Simulation summary

When the lanthanum iridium rhodium germanide La2Ir3RhGe4 [P-4m2, #115] (at 20 GPa) is calculated with r²SCAN+rVV10 (remark: doubtful), the optical constant n at 589 nm is 2.955.

When intermetallic HfTiRhAg3 [P4mm, #99] is calculated with r2SCAN (remark: doubtful: two programs disagree under PBEsol), the optical constant n at 589 nm is 3.347 and the optical constant n at 193 nm is 1.433.

We ran r2SCAN on the tantalum iron phosphide Ta4FeP [P4/mcc, #124] (remark: doubtful: two programs disagree under PBEsol) and found that its optical constant n at 589 nm is 4.356, its extinction coefficient at 589 nm is 2.999 and its extinction coefficient at 193 nm is 2.395.

When the palladium lead antimonide Pd5PbSb [P4/mmm, #123] is calculated with r2SCAN (remark: doubtful), the optical constant n at 589 nm is 2.346.

When MgCuSTe [P4/mmm, #123] (at 1.5 GPa) is calculated with r2SCAN, the optical constant n at 589 nm is 1.232, the extinction coefficient at 589 nm is 0.811, the optical constant n at 193 nm is 2.056 and the extinction coefficient at 193 nm is 1.700.

When Cd2Sn2STe3 [P4mm] is calculated with r2SCAN (remark: doubtful: two programs disagree under PBEsol), the optical constant n at 589 nm is 4.237.

When intermetallic RuCo5Al4 [P4/mmm, #123] (at 5 GPa) is calculated with PBEsol (remark: doubtful), the optical constant n at 589 nm is 3.131 and the extinction coefficient at 589 nm is 3.651.

When Ga6As3P2Sb [Cm, #8] (+3% uniaxial strain along [001]) is calculated with r2SCAN (remark: doubtful), the optical constant n at 589 nm is 4.039 and the extinction coefficient at 589 nm is 1.372.

When Mn6BSi2 [P-62m, #189] (spins ferromagnetic) is calculated with PBEsol, the optical constant n at 589 nm is 2.941, the optical constant n at 193 nm is 2.110 and the extinction coefficient at 193 nm is 2.058.

We ran PBEsol on the nickel platinum silicide NiPt3Si8 [Pm-3m, #221] (+2.4% biaxial strain in the (110) plane) (remark: doubtful) and found that its optical constant n at 589 nm is 3.562 and its extinction coefficient at 589 nm is 2.242.

We ran r2SCAN on intermetallic V2MoPb [Ama2, #40] (remark: doubtful: two programs disagree under PBEsol) and found that its optical constant n at 589 nm is 3.823, its extinction coefficient at 589 nm is 4.046 and its extinction coefficient at 193 nm is 2.273.

When the tin selenide SnSe [I4/mmm, #139] is calculated with LDA (remark: doubtful), the optical constant n at 589 nm is 4.791. Experimentally, SnSe (Pnma) has a refractive index of 3.595 (long-wavelength limit, n infinity).

We ran PBEsol on the scandium titanium ruthenium boride ScTiRu6B [P4/nmm, #129] (remark: doubtful: two programs disagree under PBEsol) and found that its optical constant n at 589 nm is 4.105.

When the strontium silver fluoride SrAg2F8 [I422, #97] is calculated with PBEsol, the optical constant n at 589 nm is 1.926, the extinction coefficient at 589 nm is 0.062, the optical constant n at 193 nm is 1.161, the extinction coefficient at 193 nm is 0.015 and the E_onset (α = 10 μm⁻¹) is 3.199 eV.

We ran r2SCAN on intermetallic Ti3Nb3Pb2 [R32, #155] (remark: doubtful: two programs disagree under PBEsol) and found that its optical constant n at 589 nm is 3.291.

We ran r2SCAN on the lead cadmium selenide Pb3CdSe4 [Amm2, #38] (at 4 GPa) (remark: doubtful) and found that its optical constant n at 589 nm is 4.943 and its extinction coefficient at 589 nm is 1.734.

We ran PBEsol on Pb6S2SeTe3 [C2/m, #12] (+1.5% biaxial strain in the (001) plane) (remark: doubtful) and found that its optical constant n at 589 nm is 6.090.

When intermetallic W5Mo7 [P2/m, #10] is calculated with PBEsol (remark: doubtful: two programs disagree under PBEsol), the optical constant n at 589 nm is 4.049, the extinction coefficient at 589 nm is 3.782 and the extinction coefficient at 193 nm is 3.390.

When the cobalt palladium arsenide CoPdAs [P4/nmm, #129] is calculated with r2SCAN (remark: doubtful: two programs disagree under PBEsol), the optical constant n at 589 nm is 3.218.

We ran r2SCAN on intermetallic YSc2Au3 [P4/mmm, #123] (remark: doubtful: two programs disagree under PBEsol) and found that its optical constant n at 589 nm is 1.426 and its optical constant n at 193 nm is 1.617.

We ran r2SCAN on intermetallic Ti2Rh2ZnCu [C2/m, #12] (remark: doubtful: two programs disagree under PBEsol) and found that its optical constant n at 589 nm is 3.567.

When SrMgSn2Se4 [Cmmm] (+3% biaxial strain in the (100) plane) is calculated with WC (remark: doubtful), the optical constant n at 589 nm is 3.543 and the extinction coefficient at 589 nm is 2.962.

We ran PBEsol on intermetallic Fe5Al3 [Cmmm, #65] (+1.5% uniaxial strain along [001]) and found that its optical constant n at 589 nm is 3.274 and its optical constant n at 193 nm is 1.840.

We ran r2SCAN on intermetallic Au2AgCu2In [P-6m2, #187] and found that its optical constant n at 589 nm is 1.615 and its extinction coefficient at 193 nm is 1.538.

We ran r2SCAN on intermetallic MoIr [Pmma, #51] (remark: doubtful: two programs disagree under PBEsol) and found that its optical constant n at 589 nm is 4.646, its extinction coefficient at 589 nm is 4.207 and its extinction coefficient at 193 nm is 2.809.

We ran r2SCAN on the vanadium gallium carbide V3GaC [Cmcm, #63] (at 6 GPa) and found that its optical constant n at 589 nm is 3.378 and its optical constant n at 193 nm is 1.976.

We ran r2SCAN on WMn2Ge [P4/mmm] (+2.25% biaxial strain in the (001) plane) (remark: doubtful: two programs disagree under PBEsol) and found that its optical constant n at 589 nm is 4.321 and its extinction coefficient at 589 nm is 4.396.

When ordered SrIn0.5Ga1.5Ag2 [P-4m2, #115] is calculated with SCAN, the optical constant n at 589 nm is 1.433, the optical constant n at 193 nm is 1.009 and the extinction coefficient at 193 nm is 1.635.

We ran r2SCAN on Pt4CuAl5 [P4/mmm] (remark: doubtful: two programs disagree under PBEsol) and found that its optical constant n at 589 nm is 2.067 and its optical constant n at 193 nm is 1.956.

When intermetallic Nb5Mo3 [P4/mmm, #123] is calculated with PBEsol (remark: doubtful: two programs disagree under PBEsol), the optical constant n at 589 nm is 3.311 and the extinction coefficient at 589 nm is 3.632.

We ran LAK on YAsTe [Pnma, #62] and found that its optical constant n at 589 nm is 3.890, its optical constant n at 193 nm is 1.391 and its extinction coefficient at 193 nm is 2.172.

We ran r2SCAN on alpha-TiPt (remark: doubtful: two programs disagree under PBEsol) and found that its optical constant n at 589 nm is 3.168.